Task: estimate the r2SCAN+rVV10 result for the reaction H* + H* → H2(g) (recombinative desorption) at two top atoms that face each other across a trough (Ga-H and As-H) on GaAs (110) surface, otherwise clean (1.35 nm² simulation cell).
Answer: TS distance between the two H atoms that become bonded 1.23 angstrom, d(Ga–H) at the TS (bond cleaved) 1.74 angstrom, d(As–H) at the TS (bond cleaved) 1.72 angstrom and lower bound on the imaginary mode frequency at the first-order saddle point 1105 1/cm

Q: What does r2SCAN+rVV10 give for the reaction H* + H* → H2(g) (recombinative desorption) at two bonded surface atoms (In-H and N-H) on InN (112̄0) surface, otherwise clean (1.40 nm² simulation cell)?
A: The TS distance between the two H atoms that become bonded is 0.96 angstrom, the d(In–H) at the TS (bond cleaved) is 2.13 angstrom, the d(N–H) at the TS (bond cleaved) is 1.43 angstrom and the lower bound on the imaginary mode frequency at the first-order saddle point is 1355 1/cm.